Calculated properties

DFT (r2SCAN) run on Au4Cu3In (space group C2/m), neutral Cu-on-In antisite, 32-atom cell finished: N(E) within ~0.4 eV of E_F = 0.307 states/eV per atom
v2-sregTM run on MgTiPd (space group No. 129), Nb_Ti defect, substitution level 1/8 finished: N(E) within ~0.4 eV of E_F = 0.566 states/eV per atom
DFT (PBEsol) run on CuMoO4-III, Li_Mo defect, substitution level 1/4 (remark: not the ground state) finished: N(E) within ~0.4 eV of E_F = 0.335 states/eV per atom, near-E_F spin polarization = -14.86 %, cell spin magnetic moment = 2.981 Bohr magnetons, highest spin moment of any atom = 0.841 Bohr magnetons
DFT (r2SCAN) run on TiVSn2S8 (space group No. 12), neutral native vanadium interstitial, supercell of 24 atoms (remark: doubtful: the average over energy may be far from the value at the Fermi level itself, and can even change the other way) finished: N(E) within ~0.4 eV of E_F = 0.274 states/eV per atom, near-E_F spin polarization = 80.06 %
mBEEF run on RuCo2PtAl4 (space group No. 166), Ru_Pt^{0} defect, supercell of 32 atoms finished: N(E) within ~0.4 eV of E_F = 0.246 states/eV per atom
hybrid DFT (HSE06) run on WIrRh2 (space group No. 38) finished: N(E) within ~0.4 eV of E_F = 0.501 states/eV per atom
r2SCAN+SOC run on Ni2B (space group No. 140), Te_B defect, substitution level 1/8 finished: N(E) within ~0.4 eV of E_F = 0.571 states/eV per atom
OFR2 run on PdInPb (space group No. 46) finished: N(E) within ~0.4 eV of E_F = 0.381 states/eV per atom, mixing energy relative to PdIn2 and PdPb2 in the I4/mcm structure = 1.716 meV atom⁻¹
AM05 run on infinite-layer SrCuO2, Ca_Sr defect, substitution level 1/8 finished: N(E) within ~0.4 eV of E_F = 0.254 states/eV per atom
BEEF-vdW run on quadruple perovskite SrFe4Cu3O12 (space group Im-3), neutral Fe-on-Cu antisite, 40-atom cell finished: N(E) within ~0.4 eV of E_F = 0.533 states/eV per atom, near-E_F spin polarization = -28.80 %, cell spin magnetic moment = 25.71 Bohr magnetons, highest spin moment of any atom = 3.525 Bohr magnetons
r2SCAN-L run on SnTe2 (space group No. 186), S_Te defect (site 1 of 2), substitution level 1/16 finished: N(E) within ~0.4 eV of E_F = 0.457 states/eV per atom
DFT-LDA run on Sr3PtAlIn2Sn2 (space group No. 38) finished: N(E) within ~0.4 eV of E_F = 0.464 states/eV per atom